formula  system  theory  remark  ¹⁷O quadrupolar coupling constant C_Q [MHz]  ηQ
low-density amorphous InGaZnO4 (5.24 g/cm³)  O atom (of a hydroxyl; neighbours Ga at 1.94 Å (which has 4 O), Zn at 2.11 Å (4 O), In at 2.24 Å (6 O); H at 0.974 Å; 0.97 Å from the defect) at interstitial H (charge +1; as a hydroxyl; nearest metals Ga at 2.3 Å, Zn at 2.6 Å, In at 2.6 Å, Zn at 3.1 Å and Zn at 3.4 Å)  HSE06 on r²SCAN geometries  such values missed their lab check; a learned potential made the glass; the sign means little, as η is near 1  -5.49  0.93